Simulation summary

According to BLYP, GeSi₃C₃Sn (P3m1, No. 156) has a near-Fermi-level density of states (DOS, window half-width ≈ 0.4 eV) of 0.121 states/eV per atom.
According to rev-vdW-DF2, a neutral aluminum-on-scandium antisite in Sc-Co-Al compound ScCoAl₅ (P4/mmm, No. 123) (periodic cell with 28 atoms) has a near-Fermi-level density of states (DOS, window half-width ≈ 0.4 eV) of 0.399 states/eV per atom.
At the DFT (PBEsol) level, the Sr-Au-Ga compound SrAu₂Ga₂ (Cmme, No. 67) shows a near-Fermi-level density of states (DOS, window half-width ≈ 0.4 eV) of 0.433 states/eV per atom.
At the DFT (r2SCAN) level, La₃P₂S (P3̄m1, No. 164) (remark: doubtful) shows a near-Fermi-level density of states (DOS, window half-width ≈ 0.4 eV) of 0.329 states/eV per atom.
According to DFT (r2SCAN), the Ni-Ga-Al compound Ni₆GaAl₅ (Cmmm, No. 65) has a near-Fermi-level density of states (DOS, window half-width ≈ 0.4 eV) of 0.436 states/eV per atom.
At the DFT (r2SCAN) level, BaSr3Au2O (Immm) shows a near-Fermi-level density of states (DOS, window half-width ≈ 0.4 eV) of 0.556 states/eV per atom.
According to HISS, a substitutional indium impurity at the germanium site in Ti₂Ge (titanium germanide) (I4/mcm, No. 140) (site fraction 1/8) has a near-Fermi-level density of states (DOS, window half-width ≈ 0.4 eV) of 0.364 states/eV per atom.
At the TM level, a substitutional molybdenum impurity at the tantalum site in Sc-Ta-Cr compound ScTaCr₄ (F4̄3m, No. 216) (Mo doping level: 25%) shows a near-Fermi-level density of states (DOS, window half-width ≈ 0.4 eV) of 0.633 states/eV per atom.
At the DFT (r2SCAN) level, a neutral titanium vacancy defect (next to 3 C and 3 O) in Ti₄C₃O (R3̄m, No. 166) (periodic cell with 32 atoms) shows a near-Fermi-level density of states (DOS, window half-width ≈ 0.4 eV) of 0.200 states/eV per atom.
At the DFT (r2SCAN) level, a substitutional lead impurity at the gallium site (next to 6 Ga and 6 V) in V₃MnGa₂C₂ (vanadium manganese gallium carbide) (P3m1, No. 156) (Pb doping level: 25%) shows a near-Fermi-level density of states (DOS, window half-width ≈ 0.4 eV) of 0.548 states/eV per atom, a spin polarisation in the vicinity of the Fermi level of -9.13 %, a net spin magnetic moment per cell of 4.812 μB and a largest atomic spin magnetic moment of 2.586 μB.
According to DFT (PBEsol), SrCuCrAs₂ (strontium copper chromium arsenide) (I4̄m2, No. 119) has a near-Fermi-level density of states (DOS, window half-width ≈ 0.4 eV) of 0.473 states/eV per atom, a spin polarisation in the vicinity of the Fermi level of 72.47 % and a largest atomic spin magnetic moment of 2.738 μB.
At the mTASK level, a neutral gold vacancy defect (next to 4 Al, 6 Au, 3 Mg and 1 Sc) in Mg-Sc-Au-Al compound MgScAu₄Al₂ (R3̄m, No. 166) (periodic cell with 32 atoms) shows a near-Fermi-level density of states (DOS, window half-width ≈ 0.4 eV) of 0.358 states/eV per atom.
According to hybrid DFT (HSE06), a substitutional antimony impurity at the arsenic site in Pd₂AsTe (P2₁/c, No. 14) (site fraction 1/8) has a near-Fermi-level density of states (DOS, window half-width ≈ 0.4 eV) of 0.368 states/eV per atom.
At the DFT (PBEsol) level, the Ta-Mo-Co-Ni compound Ta₂MoCo₈Ni (P3m1, No. 156) shows a near-Fermi-level density of states (DOS, window half-width ≈ 0.4 eV) of 1.340 states/eV per atom, a spin polarisation in the vicinity of the Fermi level of -17.45 % and a largest atomic spin magnetic moment of 1.016 μB.
According to SCAN+rVV10, a neutral titanium vacancy defect (site 3 of 5) in Ti-In-Sn compound Ti₁₂InSn₃ (Pmmm, No. 47) (periodic cell with 32 atoms) has a near-Fermi-level density of states (DOS, window half-width ≈ 0.4 eV) of 1.384 states/eV per atom.
According to DFT (r2SCAN), a neutral niobium vacancy defect (site 2 of 4) in Nb₂CN (P3m1, No. 156) (periodic cell with 32 atoms) has a near-Fermi-level density of states (DOS, window half-width ≈ 0.4 eV) of 0.315 states/eV per atom.
According to DFT (r2SCAN), a neutral Ti vacancy (site 2 of 3) in Ti5Hf2C2N5 (C2/m) (42-atom cell) has a near-Fermi-level density of states (DOS, window half-width ≈ 0.4 eV) of 0.283 states/eV per atom.
According to DFT (r2SCAN), a substitutional oxygen impurity at the fluorine site in potassium iron(II) fluoride (Pm3̄m, No. 221) (O doping level: 16.7%) has a near-Fermi-level density of states (DOS, window half-width ≈ 0.4 eV) of 0.258 states/eV per atom, a spin polarisation in the vicinity of the Fermi level of -99.62 % and a net spin magnetic moment per cell of 9 μB.
According to hybrid DFT (HSE06), lithium borocarbide (P6̄m2, No. 187) has a near-Fermi-level density of states (DOS, window half-width ≈ 0.4 eV) of 0.028 states/eV per atom, a Hill shear modulus of 123.5 GPa, a polycrystalline Young's modulus (Hill) of 294.9 GPa, a stiffness matrix element C11 of 677.5 GPa, a stiffness matrix element C12 of 102.2 GPa and a stiffness matrix element C13 of -14.45 GPa.
At the DFT (PBEsol) level, a neutral manganese vacancy defect in Mn-Fe-Al compound MnFeAl₂ (Cmcm, No. 63) (periodic cell with 32 atoms) shows a near-Fermi-level density of states (DOS, window half-width ≈ 0.4 eV) of 0.857 states/eV per atom, a spin polarisation in the vicinity of the Fermi level of -57.01 % and a largest atomic spin magnetic moment of 2.721 μB.
At the r2SCAN+SOC level, a substitutional yttrium impurity at the hafnium site (12-fold site) in Hf₅Te₄ (hafnium telluride) (I4/m, No. 87) (Y doping level: 10%) shows a near-Fermi-level density of states (DOS, window half-width ≈ 0.4 eV) of 0.587 states/eV per atom.
According to DFT (r2SCAN), the Yb-Rh-In compound YbRhIn₅ (P4/mmm, No. 123) (remark: doubtful) has a near-Fermi-level density of states (DOS, window half-width ≈ 0.4 eV) of 1.320 states/eV per atom.
At the GFN1-xTB (tight binding) level, GeSi₄C (Imm2, No. 44) shows a near-Fermi-level density of states (DOS, window half-width ≈ 0.4 eV) of 0.083 states/eV per atom.
According to rMS-RPBEl, CsCl-type NiMn has a near-Fermi-level density of states (DOS, window half-width ≈ 0.4 eV) of 0.554 states/eV per atom, a spin polarisation in the vicinity of the Fermi level of -39.66 % and a largest atomic spin magnetic moment of 3.782 μB.